Within PBE, monoclinic NiPtTi₂Si₄ in Pm is found to have a density of states within about 0.2 eV of the Fermi level of 0.604 states/eV per atom.
Within PBEsol, Pb3ZrSn2O9 in Amm2 is found to have a hole mass (harmonic mean over directions) of 0.987 m_e.